Simulation summary

## scandium rhodium telluride (ScRhTe) (space group F-43m), start: HSE06
G0W0 from HSE06 (with r2SCAN's spin-orbit coupling added) results
smallest direct quasiparticle gap from G0W0 on top of HSE06, including SOC: 0.83 eV
minimum direct gap minus fundamental gap (G0W0 on HSE06, with spin-orbit coupling): 0.00 eV